Task: estimate the transition-state theory on rev-vdW-DF2//r²SCAN+rVV10 result for the reaction Mo(cht)(CO)3 → Mo(cht)(CO)2* + CO* (Mo(cht)(CO)3 = tricarbonyl(cycloheptatriene)molybdenum) on clean (111) facet of Cu (lateral cell area 0.88 nm², under 10 Pa of gas) (remark: this method missed its lab check on sticking probabilities; a higher saddle may lie on the way; the adsorbed molecule has a nearly broken bond; the product can fall back, so it assumes a further step that takes 1 s).
Answer: log10 of net reaction events per site per second at 150 °C, disregarding competing reactions 1.6, log10 of net reaction events per site per second at 250 °C, disregarding competing reactions -1.5, log10 of net reaction events per site per second at 350 °C, disregarding competing reactions -3.5 and log10 of net reaction events per site per second at 450 °C, disregarding competing reactions -5.0

Q: What does transition-state theory on optB88-vdW//r²SCAN+rVV10 give for the reaction O-H* + SiH2I2 → O-SiHI2* + H2 on amorphous SiO2 with 4.1 OH per 100 Å² of surface (lateral cell area 1.45 nm², under 10 Pa of gas) (remark: r2SCAN+rVV10 missed its lab check on sticking probabilities; one patch of a glass that a learned potential made; the slab has a lower form; with estimated vibrations)?
A: The log10 of net reaction events per site per second at 150 °C, disregarding competing reactions is -7.5, the log10 of net reaction events per site per second at 250 °C, disregarding competing reactions is -6.3, the log10 of net reaction events per site per second at 350 °C, disregarding competing reactions is -5.5 and the log10 of net reaction events per site per second at 450 °C, disregarding competing reactions is -4.8.

Task: estimate the transition-state theory on r²SCAN+rVV10 result for the reaction [C4H10O3P]* + Ru(tmm)(CO)3 → [C4H10O3P]Ru(tmm)(CO)2* + CO (Ru(tmm)(CO)3 = tricarbonyl(trimethylenemethane)ruthenium) at a full inhibitor layer of butylphosphonic acid (bound by BuPO3H2 + OH* → PC4H10O3* + H2O; 5.4 per nm²) on amorphous Al2O3 with 7.2 OH per 100 Å² of surface (lateral cell area 1.11 nm², under 10 Pa of gas) (remark: not checked against measurements; from a constrained structure, not a true saddle; one patch of a glass that a learned potential made; the final products' energy is unknown; the reference layer relaxed to a lower form; the slab has a lower form; with estimated vibrations).
Answer: log10 of net reaction events per site per second at 150 °C, disregarding competing reactions -40.4, log10 of net reaction events per site per second at 250 °C, disregarding competing reactions -33.0 and log10 of net reaction events per site per second at 350 °C, disregarding competing reactions -28.0

Task: estimate the transition-state theory on r²SCAN+rVV10 result for the reaction O-H* + HfCl4 → O-HfCl3* + HCl at a full inhibitor layer of benzenethiol (bound by PhSH + OH* → C6H5S* + H2O; 4.2 per nm²) on amorphous HfO2 with 6.7 OH per 100 Å² of surface (lateral cell area 1.19 nm², under 10 Pa of gas) (remark: not checked against measurements; from a constrained structure, not a true saddle; one patch of a glass that a learned potential made; other bonds change too; with estimated vibrations).
Answer: log10 of net reaction events per site per second at 150 °C, disregarding competing reactions -17.5, log10 of net reaction events per site per second at 250 °C, disregarding competing reactions -14.4 and log10 of net reaction events per site per second at 350 °C, disregarding competing reactions -12.2